DFT results

| Compound | Case | Method | Remark | Reactive adsorption energy from the gas (negative if exothermic) [eV] |
|---|---|---|---|---|
| F2 on clean amorphous InGaZnO4 | coverage 0.86 per nm², reacted: split into F (on Ga and Zn) and F (on Zn), 1 F-F bond opened | rev-vdW-DF2//r2SCAN+rVV10 | not checked against measurements; one small patch, and a learned potential made the glass; other products may be lower | -4.05 |